DFT results

trigonal Te, Sb at a substitutional site, at the chemical-potential limit giving the lowest formation energy, Δμ(Sb) = -0.33 eV, Δμ(Te) = 0 eV (elemental references) by r2SCAN+rVV10 with HSE06 band edges + a hydrogenic model with r2SCAN's band mass (remark: an unsure finite-size correction; not checked against measurements) → formation energy E_f of the defect with charge 0 for a Fermi level at the top of the valence band 0.78 eV